Calculated properties

PBEsol on HSE06 geometries run on HfO2/SiO2 dielectric stack on the (001) surface of Si0.5Ge0.5 constrained in plane to the Si lattice constant, O vacancy (charge 0; 2.3 Å into the amorphous SiO2 from the Si0.5Ge0.5/SiO2 interface at the channel's upper face; nearest its centre are Si at 1.2 Å, Si at 1.4 Å and O at 2.2 Å) in a stack (remark: atoms' shifts narrowly missed their lab check; one small model of the interface; the alloy is an ordered stand-in) finished: defect-induced initial-state Si 2p core-level shift for one atom 1.2 Å from the defect center = -0.12 eV, defect-induced initial-state Si 2p core-level shift for one atom 1.4 Å from the defect center = -0.09 eV, defect-induced initial-state O 1s core-level shift for one atom 2.2 Å from the defect center = 0.01 eV, initial-state ΔBE(O 1s) due to the defect (single atom, lower ΔBE of 2 site types 2.3 Å from defect center) = 0.02 eV, mean initial-state O 1s core-electron binding energy shift (ΔCEBE) induced by the defect on 2 atoms lying 2.3 Å from its centre, the higher in value of 2 classes at that radius = 0.11 eV, defect-induced initial-state O 1s core-level shift for one atom 2.6 Å from the defect center = -0.08 eV
PBEsol on HSE06 geometries run on Si3N4 on the polar faces of GaN, N dangling bond (backed by two Si) (charge 0; spin moment 1 μB; 3.3 Å into the amorphous Si3N4 from the interface at the Ga face (0001) of GaN; nearest its centre are N at 0.0 Å, Si at 1.7 Å and Si at 1.7 Å) in a stack (remark: atoms' shifts narrowly missed their lab check; one small model of the interface) finished: defect-induced initial-state Si 2p binding-energy shift averaged over 2 atoms 3.4 Å from the defect center = 0.01 eV
PBEsol on HSE06 geometries run on SiO2 on (001)-oriented Si, C on Si's site with added H (charge -1; 3.8 Å into the Si from the interface; nearest its centre are C at 0.6 Å, H at 0.6 Å and Si at 2.1 Å) in a stack (remark: atoms' shifts narrowly missed their lab check; one small model of the interface) finished: mean initial-state Si 2p core-level shift (CLS) in binding energy due to the defect for 2 atoms at 2.1 Å from its centre (lower in value of 2 inequivalent sets there) = -0.06 eV, defect-induced chemical shift of the silicon 2p binding energy (initial state, one atom, higher-valued of 2 environments at 2.1 Å from the defect centre) = 0.08 eV, defect-induced initial-state Si 2p core-level shift for one atom 2.7 Å from the defect center = -1.32 eV, initial-state ΔBE(Si 2p) due to the defect (single atom, lower ΔBE of 2 site types 3.6 Å from defect center) = -0.29 eV, defect-induced chemical shift of the silicon 2p binding energy (initial state, one atom, higher-valued of 2 environments at 3.6 Å from the defect centre) = -0.21 eV, initial-state ΔBE(Si 2p) due to the defect (single atom, lower ΔBE of 2 site types 3.7 Å from defect center) = -0.33 eV
PBEsol on HSE06 geometries run on SiO2 on strained Si0.5Ge0.5(001) lattice-matched in plane to Si, interstitial H (charge 0; spin moment 1 μB; 0.6 Å into the amorphous SiO2 from the interface; nearest its centre are H at 0.0 Å, Si at 1.5 Å and O at 2.5 Å) in a stack (remark: atoms' shifts narrowly missed their lab check; one small model of the interface; the alloy is an ordered stand-in; includes a wider rearrangement of the stack) finished: defect-induced initial-state Si 2p core-level shift for one atom 1.5 Å from the defect center = -0.19 eV, initial-state ΔBE(O 1s) due to the defect (single atom, lower ΔBE of 2 site types 2.5 Å from defect center) = 0.00 eV, defect-induced chemical shift of the oxygen 1s binding energy (initial state, one atom, higher-valued of 2 environments at 2.5 Å from the defect centre) = 0.38 eV, defect-induced initial-state O 1s core-level shift for one atom 2.7 Å from the defect center = 0.04 eV, defect-induced initial-state O 1s binding-energy shift averaged over 2 atoms 2.8 Å from the defect center = 0.08 eV, defect-induced initial-state Si 2p core-level shift for one atom 3.1 Å from the defect center = -0.16 eV
PBEsol on HSE06 geometries run on SiO2/4H-SiC stack with (0001) and (000-1) interfaces, Si dangling bond (backed by three C) with N in place of the Si (charge 0; 1.1 Å into the 4H-SiC from the interface at the Si face (0001) of 4H-SiC; nearest its centre are N at 0.0 Å, C at 1.6 Å and C at 1.6 Å) in a stack (remark: atoms' shifts narrowly missed their lab check; one small model of the interface) finished: mean initial-state Si 2p core-level shift (CLS) in binding energy due to the defect for 2 atoms at 3.0 Å from its centre (lower in value of 2 inequivalent sets there) = 0.12 eV, defect-induced chemical shift of the silicon 2p binding energy (initial state, one atom, higher-valued of 2 environments at 3.0 Å from the defect centre) = 0.18 eV, defect-induced initial-state Si 2p core-level shift for one atom 3.1 Å from the defect center = 0.17 eV, defect-induced initial-state Si 2p core-level shift for one atom 3.2 Å from the defect center = 0.25 eV, defect-induced initial-state O 1s binding-energy shift averaged over 2 atoms 3.3 Å from the defect center = -0.05 eV, defect-induced initial-state C 1s binding-energy shift averaged over 2 atoms 3.3 Å from the defect center = -0.05 eV